Computed values

PBEsol ΔSCF on r²SCAN geometries gives a Hf atom (bonded to 1 H at 1.98 Å and 6 O at 2.06 to 2.29 Å; bonded to the added H; 2.7 Å into the monoclinic HfO2(010) from the electrode's outer plane) at interstitial H (1.6 Å into the monoclinic HfO2(010) from the electrode's outer plane) in a stack of Mo(110)/m-HfO₂(010)/Mo(110) stack with 5.6 extra O atoms per nm² (remark: atoms' shifts narrowly missed their lab check; one small model of the interface; the oxide's binding energies are probably too high) a difference of the Hf 4f binding energy from that of gaseous HfF4 (the solid's counted from the Fermi level, and the gas's from the vacuum level) of -9.02 eV.